Crystal, Space group, Method, Result
Cd₃SbClI₂, Pm, HSE12s, electron band mass 0.20 m_0
Si₅Ge, P3m1, DFT-PBEsol, V/N 20.4 A^3/atom